Simulation summary

At the harmonic transition-state theory on r²SCAN+rVV10//rev-vdW-DF2 level, the dissociation of adsorbed SiH₄ into adsorbed SiH₃ and H on (CH₃)₃CN-precovered Mo(110) (1.7 (CH₃)₃CN per nm²) (cell cross-section 1.75 nm^2) (remark: the same calculation in rev-vdW-DF2 missed its lab check on clean surfaces' barriers; an adsorbed state may be short-lived; no saddle was found on the path) shows a log10 k_b (s⁻¹ per site, unit coverages) at 300 °C of 9.6.

According to harmonic transition-state theory on RPBE//rev-vdW-DF2, the reaction SiHBr* → SiBr* + H* on Si-terminated tetragonal MoSi2(112) (remark: the surface itself rearranges; the barrier may be too low, as DFT didn't follow the whole path) has a log10 k_b (s⁻¹ per site, unit coverages) at 300 °C of 5.8.

At the harmonic transition-state theory on r²SCAN+rVV10//rev-vdW-DF2 level, the reaction Ru(PhEt)(chd)* + O* → Ru(cyclo[CH2CHCHCHCHCH])(PhEt)* + OH* on Ru(10-15) (PhEt: ethylbenzene, chd: 1,3-cyclohexadiene) (remark: the same calculation in rev-vdW-DF2 missed its lab check on barriers; the barrier may be far too high, as the path may not begin at the reactant's lowest pose) shows a log10 k_b (s⁻¹ per site, unit coverages) at 300 °C of -0.9.

At the harmonic transition-state theory on RPBE//rev-vdW-DF2 level, SiH₂Cl₂* dissociation to SiHCl₂* + H* over Br-precovered (8.8 nm⁻²), Si-terminated C54-TiSi₂(111) (cell cross-section 1.36 nm^2) (remark: the surface itself rearranges; the layer rearranges into a higher form than its reference, and a lower one may exist; an adsorbed state may be short-lived; the layer has a lower arrangement that the search missed; counts from the reactant's rearranged layer; the top may be too high, as its layer is in a higher form than the reactant's; the search may have missed a lower arrangement of the layer; may include a further rebuilding of the surface; the layer is metastable) shows a log10 k_b (s⁻¹ per site, unit coverages) at 300 °C of -2.5.

According to harmonic transition-state theory on r²SCAN+rVV10//rev-vdW-DF2, the reaction SiH2OC(CF3)(CHC(CF3)(O))* → SiHOC(CF3)(CHC(CF3)(O))* + H* on Rh(111) (remark: the same calculation in rev-vdW-DF2 missed its lab check on barriers; no saddle, as the path falls straight to the products; the slab's lower magnetic state isn't used; a reactant or product has no intact minimum; further bonds break past the saddle) has a log10 k_b (s⁻¹ per site, unit coverages) at 300 °C of 8.3.